{"compound": "amorphous oxide of Ga and Zn in the atomic ratio 5:1", "system": "Ga atom (bonded to 5 O; 3.24 Å from the defect) at an O vacancy with one H 3.9 Å away (charge +1; as H on metal; the missing O was bonded to 3 Ga; the metals nearest to the vacant site are Ga at 1.8 Å, Ga at 2.1 Å, Ga at 2.4 Å, Ga at 2.9 Å and Ga at 3.2 Å)", "method": "r2SCAN meta-GGA", "remark": "not checked against measurements; a learned potential made the glass; without the cell's charged background, about 0.2 eV higher per unit of positive charge; with the core hole its sign may differ", "initial-state Ga 1s binding-energy shift (relative to its element's mean in the defect-free film) [eV]": 0.41, "initial-state Ga 1s binding-energy shift (relative to the same atom without the defect) [eV]": 0.25}
{"compound": "amorphous oxide of Ga and Zn in the atomic ratio 1:1", "system": "Ga atom (bonded to 6 O; 3.89 Å from the defect) at interstitial H (charge -1; as H on metal; nearest metals Zn at 1.7 Å, Zn at 1.7 Å, Ga at 3.1 Å, Ga at 3.2 Å and Ga at 3.4 Å)", "method": "r2SCAN meta-GGA", "remark": "not checked against measurements; a learned potential made the glass; usually not the lowest form at this charge; without the cell's charged background, about 0.2 eV higher per unit of positive charge; with the core hole its sign may differ", "initial-state Ga 1s binding-energy shift (relative to its element's mean in the defect-free film) [eV]": -0.09, "initial-state Ga 1s binding-energy shift (relative to the same atom without the defect) [eV]": -0.13}
{"compound": "amorphous indium gallium zinc oxide with an atomic ratio of In:Ga:Zn = 3:2:1", "system": "Ga atom (bonded to 4 O; 3.59 Å from the defect) at interstitial H (charge +1; as a hydroxyl; nearest metals Ga at 2.5 Å, In at 2.6 Å, In at 2.8 Å, In at 3.1 Å and In at 3.3 Å)", "method": "r2SCAN meta-GGA", "remark": "not checked against measurements; a learned potential made the glass; without the cell's charged background, about 0.2 eV higher per unit of positive charge; with the core hole its sign may differ", "initial-state Ga 1s binding-energy shift (relative to its element's mean in the defect-free film) [eV]": -0.10, "initial-state Ga 1s binding-energy shift (relative to the same atom without the defect) [eV]": 0.03}